rVV10 predicts that MoReTe4 [P-6m2] has an electronic density of states at the Fermi level N(EF) of 0.654 states/eV per atom, a spin polarization near EF of 31.47 % and a largest on-site spin moment of 0.399 μB.
DFT-PBE predicts that Ni6BGa2 [P-62m] (constrained to the Ni6BSi2 lattice) has an electronic density of states at the Fermi level N(EF) of 0.668 states/eV per atom.
SCAN gives PbSnCS [P3m1] an electronic density of states at the Fermi level N(EF) of 0.050 states/eV per atom.
rVV10 predicts that Ge2InGaTe5 [P3m1] (at 3 GPa) has an electronic density of states at the Fermi level N(EF) of 0.383 states/eV per atom.
DFT (LDA) predicts that 4H-Cu [P63/mmc] (+0.5% uniaxial strain along [11-20]) has an electronic density of states at the Fermi level N(EF) of 0.300 states/eV per atom, an average vF of 9.880 10⁵ m/s, a strain energy per atom of 0.108 meV atom⁻¹ and a uniaxial stress (tension positive) of 0.740 GPa.
PBE+rVV10L predicts that PtSTe [P-6m2] has an electronic density of states at the Fermi level N(EF) of 0.584 states/eV per atom.
DFT-PBEsol gives Nb2TeC [Imm2] an electronic density of states at the Fermi level N(EF) of 0.340 states/eV per atom and an average vF of 4.281 10⁵ m/s.
DFT-PBEsol predicts that B1-MoN has an electronic density of states at the Fermi level N(EF) of 0.835 states/eV per atom and an average vF of 6.200 10⁵ m/s.
LDA (VWN) predicts that Zr3N [R-3c] has an electronic density of states at the Fermi level N(EF) of 0.836 states/eV per atom.
When Mo (Im-3m) is measured, the shear modulus is 120 GPa (polycrystal, arc-cast), the Young's modulus is 330 GPa (bcc), the C11 is 463.7 GPa (single crystal, 273 K) and the C12 is 172.4 GPa (bcc, single crystal, 298 K). DFT-PBE gives Mo an electronic density of states at the Fermi level N(EF) of 0.596 states/eV per atom, an average vF of 8.075 10⁵ m/s, a Voigt–Reuss–Hill shear modulus of 119.5 GPa, an aggregate Young's modulus Y (VRH) of 310.9 GPa, a c11 of 466.6 GPa and a c12 of 155.8 GPa.
DFT-PBE gives SbO2 [Fm-3m] an electronic density of states at the Fermi level N(EF) of 0.522 states/eV per atom and an average vF of 3.605 10⁵ m/s.
r²SCAN+D3(BJ) predicts that rock salt GaTe has an electronic density of states at the Fermi level N(EF) of 0.363 states/eV per atom and an average vF of 12.39 10⁵ m/s.
DFT (LDA) predicts that MoP [P6_3/mmc] (+2% (0001) biaxial strain) has an electronic density of states at the Fermi level N(EF) of 0.407 states/eV per atom, an average vF of 6.115 10⁵ m/s, a strain energy per atom of 14.02 meV atom⁻¹ and a mean biaxial stress (tension positive) of 7.478 GPa.
DFT-PBE predicts that YInAlP3 [I4mm] has an electronic density of states at the Fermi level N(EF) of 0.395 states/eV per atom.
PBE+D3(BJ) gives Bi2SbS3 [P-3m1] (at 1.5 GPa) (remark: doubtful) an electronic density of states at the Fermi level N(EF) of 0.500 states/eV per atom.
BLYP gives Fe3NiN [Pm-3m] (-1.5% uniaxial strain along [110]) an electronic density of states at the Fermi level N(EF) of 0.941 states/eV per atom, a spin polarization near EF of -52.72 % and a largest on-site spin moment of 2.301 μB.
DFT-PBEsol predicts that WSiC2 [P3m1] has an electronic density of states at the Fermi level N(EF) of 0.261 states/eV per atom and an average vF of 4.701 10⁵ m/s.
DFT (LDA) gives TiWAl6 [P4/mmm] an electronic density of states at the Fermi level N(EF) of 0.384 states/eV per atom.
rev-vdW-DF2 gives HfCl3 [P63/mcm] (remark: doubtful: the k-mesh, or the interpolation on it, may be too coarse) an electronic density of states at the Fermi level N(EF) of 0.206 states/eV per atom.
DFT-PBEsol predicts that VWC2 [P-6m2] (+4.5% shear, axes [1-100] and [0001]) has an electronic density of states at the Fermi level N(EF) of 0.533 states/eV per atom, an average vF of 4.697 10⁵ m/s, a strain energy per atom of 9.398 meV atom⁻¹ and a tangential stress of 5.922 GPa.
DFT-PBE predicts that SrSc2NbO6 [R32] has an electronic density of states at the Fermi level N(EF) of 0.586 states/eV per atom.
DFT-r2SCAN predicts that SrCuNiAs2 [I-4m2] has an electronic density of states at the Fermi level N(EF) of 0.416 states/eV per atom.
DFT (LDA) gives BiInSb2Te6 [R3m] (under 1 GPa pressure) an electronic density of states at the Fermi level N(EF) of 0.032 states/eV per atom.
DFT-PBE predicts that cubic VC has an electronic density of states at the Fermi level N(EF) of 0.575 states/eV per atom and an average vF of 4.611 10⁵ m/s.